| Crystal | Functional | Remark | Step-edge exchange rate per path for adatom descent at 25 °C [s⁻¹] | Step-edge exchange rate per path for adatom descent at 100 °C [s⁻¹] | Step-edge exchange rate per path for adatom descent at 250 °C [s⁻¹] | Step-edge exchange rate per path for adatom descent at 400 °C [s⁻¹] |
|---|---|---|---|---|---|---|
| a single Ti adatom at an A step (with a square microfacet) of Co(0001) | transition-state theory on RPBE | the same calculation in r2SCAN+rVV10 missed its lab check on barriers; the prefactor is assumed, and may be tenfold off | 1.2e+07 | 1.4e+08 | 2.4e+09 | 1.1e+10 |
| one adsorbed tin atom at a step with a triangular microfacet (B type) on the (0001) surface of titanium | transition-state theory on r²SCAN+rVV10 with PBEsol's prefactor | this method missed its lab check on barriers; the adatom is metastable, as it's lower once it enters or rearranges the surface; the prefactor is assumed, and may be tenfold off; only a scale, as the barrier is under 3 kT | 1.7e+11 | 2.7e+11 | 4.8e+11 | 6.5e+11 |